Simulation summary

We ran GGA-PBE on thortveitite (scandium disilicate) and found that its E_f is -3.17 eV per atom.
When Ni₂PdPtSi₄ in Pm is calculated with SevenNet-l3i5 (machine-learned potential), the E_f is -0.56 eV per atom.
When ZnCdGeO₄ in Imma is calculated with SevenNet-0 (machine-learned potential), the E_f is -1.37 eV per atom.
We ran GGA-PBEsol on TaRu3 in Pm-3m (remark: doubtful: it includes the strain energy of another functional's geometry) and found that its E_f is -0.16 eV per atom.
We ran PET-OMat-S (machine-learned potential) on AlPdHf in F4̄3m and found that its E_f is -0.53 eV per atom.
When Sn₃MgO₄ in Pmm2 is calculated with r²SCAN (remark: doubtful: it includes the strain energy of another functional's geometry), the E_f is -1.63 eV per atom.
When Sn₂Cu₃Pd₃ in R3̄m is calculated with GGA-PBE, the E_f is -0.21 eV per atom.
We ran GGA-PBE on ordered BeTe₀.₅Se₀.₅ in P4̄m2 and found that its E_f is -0.54 eV per atom.
When Au₃KS₂ in C2/m is calculated with PET-MAD-S 1.6 (machine-learned potential), the E_f is -0.40 eV per atom.
When ZrGeN₂ in R3̄m is calculated with GGA-PBEsol, the E_f is -0.70 eV per atom.
We ran PET-MAD-S 1.6 (machine-learned potential) on InBN2 in R3 (remark: doubtful: it includes the strain energy of another functional's geometry) and found that its E_f is -0.25 eV per atom.
We ran LAK on ordered Sc₀.₈In₀.₂N in I4/m (remark: doubtful: it includes the strain energy of another functional's geometry) and found that its E_f is -1.65 eV per atom.
When Na3ZnYSe4 in P-43m is calculated with GGA-PBE, the E_f is -0.97 eV per atom.
When a 2D sheet of zirconium dibromide (ZrBr₂) is calculated with DFT-LDA, the E_f is -1.68 eV per atom.
We ran PET-OMat-S (machine-learned potential) on Sn₂CuAu in P3m1 and found that its E_f is -0.13 eV per atom.
When germanium dioxide (GeO₂) in P6₃22 is calculated with GGA-PBE (remark: doubtful: it includes the strain energy of another functional's geometry), the E_f is -1.55 eV per atom. Experimentally, GeO2 (phase not stated) has a formation enthalpy of -539.2 kJ/mol.